Calculated properties

Within DFT-HSE06, the Zn_Al defect in Al₂PtHf₆ (space group No. 189) (1 of 6 replaced) is found to have a ΔE_sub of 1.0 eV.